Calculated properties

Calculations on SnGa₂NiO₆ (space group R3) with r2SCAN+U shifted to the HSE06 gap yield an E_onset (direct absorption, α = 1/μm) of 4.28 eV, a calculated onset–gap separation (E_onset − E_gap) of 0.76 eV, an E_onset (direct absorption, α = 10/μm) of 5.09 eV, a direct optical absorption coefficient α at λ = 589 nm of 0.00 per μm and a limiting efficiency of a 0.5-micrometre-thick solar cell based on the direct absorption spectrum of 0.1 %.